Within r2SCAN+rVV10, Co₂SbTe₂ (space group P6₃/mmc) is found to have a shear modulus of 34 GPa and an elastic modulus (E) of 86 GPa.
Within DFT (r2SCAN), Sc₂SbS (space group R-3m) is found to have a shear modulus of 53 GPa and an elastic modulus (E) of 131 GPa.